oxygen vacancy in amorphous indium–gallium–zinc oxide (In:Ga:Zn atomic ratio 10:1:1) was studied in HISS + transition-state theory with r2SCAN prefactors (remark: a learned potential made the glass; not checked against measurements), where its standard deviation among samples of the activation energy of the defect diffusivity D, charge +2, 100 to 400 °C equals 0.09 eV. vacant O site in amorphous In–Ga oxide (In:Ga = 2:1) was studied in HSE06 (relaxed in HSE06) + transition-state theory with r2SCAN prefactors (remark: a learned potential made the glass; not checked against measurements), where its standard deviation among samples of the activation energy of the defect diffusivity D, charge +2, 100 to 400 °C equals 0.16 eV.